First-principles data

Q: What does AM05 give for Sc$_{2}$Zn (I4/mmm)?
A: The atomic volume is 20.2 Å^3/atom.

Q: What does hybrid DFT (HSE06) give for zinc orthotitanate (P4$_{3}$22) (+1.5% biaxial (001) strain at constant perpendicular cell length)?
A: The calculated direct band gap is 4.223 eV, the elastic strain energy is 5.068 meV atom⁻¹ and the average in-plane stress (σ$_{xx}$ + σ$_{yy}$)/2 (tensile > 0) is 5.455 GPa.
Experimentally, unstrained Zn2TiO4 (cubic inverse spinel, Fd-3m) has an optical gap of 3.56 eV (direct Tauc plot, phase assigned within multiphase powder, diffuse reflectance Tauc plot).

Task: estimate the DFT-PBEsol result for KErO2 (R-3m) (+0.8% uniaxial strain along [0001]) (remark: doubtful: the cells may be in different spin or electronic states, so their differences needn't come from the stated change).
Answer: highest spin moment of any atom 2.809 μB, elastic strain energy 0.416 meV atom⁻¹ and longitudinal stress in uniaxial tension (+) or compression (−) 1.274 GPa

Q: What does hybrid DFT (HSE06) give for HfTiV2Si4 (Pmmm)?
A: The atomic volume is 14.3 Å^3/atom.

Task: estimate the DFT (r2SCAN) result for BaBiSbB2O7 (R3).
Answer: atomic volume 14.2 Å^3/atom

Q: What does mBEEF give for Co2PdSiO4 (Fmm2) (+3% biaxial strain in the (001) plane, other dimensions held)?
A: The highest spin moment of any atom is 2.540 μB, the elastic strain energy is 14.32 meV atom⁻¹ and the average in-plane stress (σ$_{xx}$ + σ$_{yy}$)/2 (tensile > 0) is 7.481 GPa.

Q: What does LAK give for Hf$_{4}$Pt$_{3}$Ti (Cmmm)?
A: The density of states within about 0.2 eV of the Fermi energy is 1.229 states/eV per atom.

Q: What does DFT (r2SCAN) give for Al$_{2}$PtTa$_{6}$ (P-62m)?
A: The enthalpy of formation is -0.25 eV atom⁻¹.

Q: What does hybrid DFT (HSE06) give for AsIn$_{4}$N$_{2}$Sb (P-4m2) (uniaxial strain ε = +1.5% along [100])?
A: The calculated bandgap energy is 0.00 eV.

Task: estimate the PET-MAD-S 1.6 (machine-learned potential) result for MgN$_{5}$Ti$_{4}$ (Immm).
Answer: G$_{H}$ 177.7 GPa, Young's modulus (Voigt–Reuss–Hill average) 430.5 GPa, Poisson's ratio (Voigt–Reuss–Hill average) 0.211, longitudinal sound velocity v$_{l}$ (polycrystalline) 9.893 km/s, shear sound speed (polycrystalline) 5.985 km/s and θ$_{D}$ from the mean sound velocity 927.8 K

Q: What does TASK give for Ba$_{2}$NbO$_{6}$Tl (R-3) (uniaxial strain ε = -0.8% along [0001])?
A: The average electron effective mass is 0.33 m_0.

Task: estimate the rVV10 result for C$_{8}$H$_{2}$Cl$_{4}$O$_{4}$ (C2/m) (pressure: 1.5 GPa) (remark: doubtful: two programs disagree under rVV10).
Answer: hole effective mass m$_{h}$* harmonically averaged over directions 4.121 m_0